Ti4CN3 (R-3m) | GGA-PBE | unit-cell edge length a: 3.019 Å | unit-cell parameter c: 29.61 Å
Mg₃SSe₂ (I4̄m2), point defect Sb_Se, 10% Sb | r²SCAN | unit-cell edge length a: 4.141 Å | unit-cell parameter c: 17.79 Å | average distance from the dopant site to its 4 nearest neighbors: 2.772 Å | volumetric strain based on volume per atom: 1.976 %